Computed values

formula	space group	functional	calculated band gap [eV]
BeWN2	R3m	HSE06	1.9